Calculated properties

Within binary-encounter-Bethe (BEB) theory on G0W0 levels//ωB97X-D3(BJ), gaseous ZrCl3(acac) (name: (acetylacetonato)trichlorozirconium) (remark: not checked against measurements) is found to have a peak total electron-impact ionisation cross-section of 29.7 Å² and an electron ionization (EI) cross-section peak energy of 74 eV.
As at a substitutional site neighboring N at a substitutional site in cubic diamond (C) (charge +1, Cs symmetry, atom: the defect's N, with 2 C and 1 As as neighbours) was studied in PBEsol at r²SCAN's lattice, where its Einstein frequency along the stiffest axis (all other atoms fixed) equals 1027 cm⁻¹.
Within HSE06 on r²SCAN geometries, an O atom (bonded to 1 In and 2 Ga; 3.44 Å from the defect) at interstitial H (charge -1; as a hydroxyl; nearest metals Ga at 2.4 Å, Ga at 2.5 Å, Ga at 2.5 Å, In at 2.9 Å and Ga at 3.2 Å) in amorphous In-Ga oxide (In:Ga = 1:2) (remark: such values missed their lab check; a learned potential made the glass; metals trap two of the electrons, and in HSE06 such forms are almost never as stable as charge +1) is found to have a C_Q(¹⁷O) of 6.30 MHz.
Within DFT-HSE06, Ir on Zr's site in monoclinic ZrO2 (P21/c) (net spin 3 μB at charge +2 and 2 μB at charge +1) (remark: the spin is unsure; such energies were too low in their lab check) is found to have a vertical optical emission energy, conduction band to defect, charge +2 before capture of 3.32 eV and a vertical optical transition energy for electron ionization at q = +1 of 5.01 eV.
Within DFT-r2SCAN, an In atom (bonded to 5 O and 1 H; to 6 O without the defect; 2.05 Å from the defect) at interstitial H (charge -1; as H on metal; nearest metals In at 1.8 Å, In at 2.0 Å, In at 2.1 Å, Ga at 3.2 Å and In at 3.5 Å) in non-crystalline In-Ga oxide of metal composition In:Ga = 2:1 (remark: not checked against measurements; a learned potential made the glass; usually not the lowest form at this charge; without the cell's charged background, about 0.2 eV higher per unit of positive charge; with the core hole its sign may differ) is found to have an initial-state In 1s binding energy relative to the average for indium in the defect-free film of -0.27 eV and a ΔE_B(In 1s, initial state) with respect to the same site in the defect-free cell of -0.02 eV.
Within HSE06-D3(BJ)//r²SCAN+rVV10, the reaction Al* + 3 F* + 3 HNMe2(g) → Al vacancy + Al(NMe2)3(g) + 3 HF(g) at a top Al atom (originally bonded to 6 F) on (011̄2) surface of α-AlF₃ at its hexacoordinate site (lateral cell area of 1.92 nm²) (remark: r2SCAN+rVV10 missed its lab check on which materials etch) is found to have an overall reaction energy per atom removed of 8.28 eV.
bulk BP (F-43m) in which O substitutes for 6.25% of the P (N_O = 2.7×10²¹ cm⁻³) (ordered neutral dopants, r2SCAN lattice parameters of the pristine host, site symmetry 3m, spin-orbit coupling neglected) was studied in HSE06 on r²SCAN geometries (remark: not checked against measurements; other states lie between the host-like edges), where its calculated dopant-induced band-gap change ΔE_g between host-derived band edges equals 0.297 eV and its calculated doped-supercell band gap (filled to empty bands, sampled k-points) equals 0.821 eV.
Mn at the Σ3 (112)[1-10] symmetric tilt grain boundary in fcc Cu (substituting for Cu, 3.19 solute atoms per nm²) was studied in r²SCAN + Landauer transport (remark: this method missed its lab check on pure metals' clean boundaries; what a magnetic solute adds depends strongly on the functional; may not be converged), where its excess specific resistance relative to the clean boundary equals 0.081 fΩ m², its specific resistance equals 0.186 fΩ m², its mean reflection coefficient for electrons equals 17.4 % and its areal Landauer conductance equals 0.9314 ×10¹⁵ S/m².
Within rev-vdW-DF2//r²SCAN+rVV10, the etch step *Y + *OH + HCl(g) → *Y-Cl + H2O(g) (HCl turning OH into H2O; once the site has reacted with 1 HCl) on bare C-type (bixbyite) Y₂O₃(111) (periodic slab with a lateral area of 1.94 nm²) (remark: not checked against measurements) is found to have an adsorption energy E_ads before reaction (negative = exothermic) of -0.32 eV, a ΔE (separated reactants → separated products) of -0.34 eV, a relative energy of the adsorbed product state (separated reactants = 0) of -0.88 eV and a desorption energy E_des of the volatile product of 0.54 eV.
A S substitutional on C in 4H-SiC (4H polytype, charge +1, spin 1/2, on the hexagonal site of C, about Cs symmetry, nucleus: Si with 3 C at 1.84 Å and 1 S at 2.31 Å, with the most spin) was studied in DD-PBE0 on HSE06 geometries, where its atomic spin population (Voronoi partitioning) equals 0.221 electrons.
A Zn atom (bonded to 4 O; 3.85 Å from the defect) at an O vacancy holding one H (charge +1; as H on metal; the missing O was bonded to 1 In and 3 Zn; nearest metals Zn at 1.7 Å, In at 1.9 Å, Zn at 2.2 Å, Zn at 2.7 Å and In at 3.3 Å) in non-crystalline In-Zn oxide of metal composition In:Zn = 1:2 was studied in DFT-r2SCAN (remark: such values missed their lab check; a learned potential made the glass; the sign means little, as η is near 1), where its electric quadrupole interaction constant C_Q(⁶⁷Zn) equals 12.7 MHz and its η (EFG) equals 0.99.
An ordered monolayer of the thiol C6H5F9S (R-SH → RS* + H*, R = 1H,1H,2H,2H-perfluorohexyl, H* on a surface anion) on pristine m-HfO₂(001) (1.9 molecules per square nanometre, with 1 in the computational cell) was studied in rev-vdW-DF2 (remark: this kind of calculation missed its lab check; such changes were mostly too negative; the surface may rebuild to a lower form; includes a rearrangement of the surface), where its ΔΦ (vacuum level shift, no band bending) equals -0.15 eV.